First-principles data

We ran DD-PBE0 on HSE06 geometries on a substitutional Ag impurity at the Sn site in rutile SnO2 (P42/mnm) (charge 0, spin 1/2, about C2h symmetry, nucleus: Sn with 6 O at 2.06 to 2.07 Å, 5.73 Å from the atom with the most spin, mean of 4 alike) (remark: the isotropic part lacks core polarization) and found that its a_iso(¹¹⁹Sn) is 9.71 MHz and its anisotropic ¹¹⁹Sn hyperfine coupling constant b (A∥ = a + 2b) is -0.14 MHz. When substitutional Se adjacent to substitutional Sn in diamond cubic Si (Fd-3m) (charge +1, spin 1/2, about C3v symmetry, nucleus: Sn with 3 Si at 2.52 Å and 1 Se at 2.71 Å, part of the defect, 4.15 Å from the atom with the most spin) is calculated with PBEsol on HSE06 geometries (remark: probably depends on the cell's size; the isotropic part lacks core polarization), the a_iso(¹¹⁹Sn) is -2.08 MHz and the anisotropic ¹¹⁹Sn hyperfine coupling constant b (A∥ = a + 2b) is -47.1 MHz. When substitutional Mg adjacent to substitutional Sn in cubic diamond (C) (charge -1, spin 1/2, about C1 symmetry, nucleus: Sn with 6 C at 1.99 to 2.31 Å and 1 Mg at 2.30 Å, part of the defect, 3.47 Å from the atom with the most spin) is calculated with HSE06 (remark: the isotropic part lacks core polarization), the a_iso(¹¹⁹Sn) is -68.5 MHz and the anisotropic ¹¹⁹Sn hyperfine coupling constant b (A∥ = a + 2b) is -7.56 MHz.